{"formula": "Fr2KRuF6", "sg": "Fm-3m, #225", "xc": "DFT (PBEsol)", "lattice constant a [Å]": 9.124}
{"formula": "AuIn2", "sg": "Fm-3m, #225", "case": "hafnium replacing indium (Hf_{In}), 12.5% Hf", "xc": "DFT (r2SCAN)", "lattice constant a [Å]": 6.550, "mean distance from the doped site to its 4 nearest neighbours [Å]": 2.756, "change in volume per atom [%]": -1.140}
{"formula": "Ba5Al5P", "sg": "P-6m2, #187", "xc": "DFT (r2SCAN)", "lattice constant a [Å]": 5.947, "lattice constant c [Å]": 11.01}
{"formula": "Pd3Ni3GeSi5", "sg": "P4mm, #99", "xc": "DFT (r2SCAN)", "lattice constant a [Å]": 3.270, "lattice constant c [Å]": 14.68}